{"formula": "Ru(0001) (clean surface)", "case": "reaction [C4H9S]* + TaCl5 → Cl* + [C4H9S]TaCl4 at a full inhibitor layer of butanethiol (bound by BuSH → C4H9S* + ½ H2; 5.7 per nm²), 1.57 nm² cell, gas at 10 Pa", "xc": "transition-state theory on r2SCAN+rVV10", "remark": "not checked against measurements; from a constrained structure, not a true saddle; the top may be a constrained point on the way into the layer; with estimated vibrations", "log10 of the net rate per site in s⁻¹, ignoring competing reactions (250 °C)": -15.9, "log10 of the net rate per site in s⁻¹, ignoring competing reactions (400 °C)": -12.6, "log10 of the net rate per site in s⁻¹, ignoring competing reactions (550 °C)": -10.5}
{"formula": "clean a-HfO₂ surface", "case": "reaction Ru(dmbd)(CO)3 → Ru(dmbd)(CO)2* + CO (Ru(dmbd)(CO)3 = tricarbonyl(2,3-dimethylbutadiene)ruthenium), 1.19 nm² cell", "xc": "ωB97M-V//r2SCAN+rVV10", "remark": "not checked against measurements; one patch of a glass that a learned potential made", "reaction energy (from the separated reactants to the adsorbed products) [eV]": -0.42, "reaction energy (from the separated reactants to the separated products) [eV]": -0.48, "desorption energy of the gaseous product [eV]": -0.06}
{"formula": "amorphous WO3 with 4.1 OH per nm² (a model of tungsten's native oxide)", "case": "MoCl5 adsorbed on a full inhibitor layer of 3-hexyne (bound by hexyne + H* → C6H11*; 2.7 per nm²), less one molecule per cell,, 1.46 nm² cell", "xc": "r2SCAN+rVV10", "remark": "not checked against measurements; one patch of a glass that a learned potential made", "molecular adsorption energy (negative if bound) [eV]": -0.93}
{"formula": "amorphous SiO₂ with 4.1×10¹⁴ OH/cm²", "case": "reaction O-H* + HfCl4 → O-HfCl3* + HCl at a full inhibitor layer of benzoic acid (bound by PhCOOH + OH* → C7H5O2* + H2O; 3.4 per nm²), less one molecule per cell,, 1.45 nm² cell", "xc": "ωB97M-V//r2SCAN+rVV10", "remark": "not checked against measurements; one patch of a glass that a learned potential made; the slab has a lower form", "transition-state energy (relative to the separated reactants) [eV]": -0.60, "activation barrier (from the adsorbed state) [eV]": 1.09, "shift of the transition-state energy by the inhibitor (inhibited less uninhibited surface, each at its best site) [eV]": 0.11, "reaction energy (from the separated reactants to the adsorbed products) [eV]": -0.67, "reaction energy (from the separated reactants to the separated products) [eV]": -0.78}
{"formula": "pristine TiN(100)", "case": "Mo(CO)6 adsorbed on a full inhibitor layer of benzenethiol (bound by PhSH → C6H5S* + ½ H2; 2.8 per nm²), less one molecule per cell,, 1.78 nm² cell", "xc": "optB88-vdW//r2SCAN+rVV10", "remark": "not checked against measurements; its electronic state is in doubt", "molecular adsorption energy (negative if bound) [eV]": -1.08}
{"formula": "amorphous Al₂O₃ with 7.2×10¹⁴ OH/cm²", "case": "(cyclopentadienyl)indium adsorbed on a full inhibitor layer of (dimethylamino)trimethylsilane (bound by SiMe3(NMe2) + H* → SiC3H9* + C2H7N; 2.7 per nm²), 1.11 nm² cell, gas at 10 Pa", "xc": "transition-state theory on ωB97M-V//r2SCAN+rVV10", "remark": "not checked against measurements; one patch of a glass that a learned potential made; the slab has a lower form; with estimated vibrations", "log10 of the equilibrium fractional coverage by the intact molecule, ignoring reactions (250 °C)": -5.8}
{"formula": "W(110) (clean surface)", "case": "reaction [C6H13F3NSi]* + Hf(NMe2)4 → NMe2* + [C6H13F3NSi]Hf(NMe2)3* (Hf(NMe2)4 = tetrakis(dimethylamido)hafnium) at a full inhibitor layer of (dimethylamino)dimethyl(3,3,3-trifluoropropyl)silane (bound by SiMe2(C2H4CF3)(NMe2) → SiC6H13NF3* + CH3*; 1.3 per nm²), 1.48 nm² cell", "xc": "rev-vdW-DF2//r2SCAN+rVV10", "remark": "not checked against measurements; an unconfirmed saddle; the reference layer relaxed to a lower form", "transition-state energy (relative to the separated reactants) [eV]": 1.65, "activation barrier (from the adsorbed state) [eV]": 2.61}
{"formula": "non-crystalline TiO₂ (OH coverage 4.1 nm⁻²) carrying the O-Ru(dmpd)* fragment of O-H* + Ru(dmpd)2 → O-Ru(dmpd)* + Hdmpd", "case": "H2 adsorbed, 1.46 nm² cell", "xc": "r2SCAN+rVV10", "remark": "not checked against measurements; one patch of a glass that a learned potential made; the precursor's own reaction is doubtful", "molecular adsorption energy (negative if bound) [eV]": -0.48}